Simulation summary

r2SCAN+rVV10 run on melt-quenched amorphous As₀.₄₄Te₀.₃₇S₀.₁₉ (remark: a learned potential made the glass) finished: density = 4.765 g/cm3, elastic modulus (E) = 19.947 GPa, average coordination number = 2.470, bond length (mean) = 2.529 angstrom, formation energy per atom (E_form) = 0.058 eV atom⁻¹
HSE06 run on melt-quenched amorphous silicon-nitrogen (42.9 at.% Si and 57.1 at.% N), Pt_Si defect (remark: this method missed its lab check in oxides; a learned potential made the glass) finished: standard deviation over sites of the vertical charge transition level above the VBM, charge 0 to -1 = 0.65 eV, standard deviation over sites of the vertical charge transition level above the VBM, charge -1 to -2 = 0.63 eV, standard deviation over sites of the vertical charge transition level above the VBM, charge -2 to -1 = 0.29 eV, standard deviation over sites of the vertical charge transition level above the VBM, charge -3 to -2 = 0.44 eV